Calculated properties

r2SCAN+rVV10 run on a rearranged form of hydroxylated hexagonal La2O3(0001), with OH, after replacing 7.5 OH per nm² by Cl, 1.20 nm² cell (remark: a rebuilt layer, which a real surface needn't reach; from a provisional projection) finished: Cl-La ICOHP (avg.), added Cl attached to 3 La = -2.47 eV, mean chlorine–lanthanum bond order (ICOBI) for added chlorine bound to 3 La = 0.38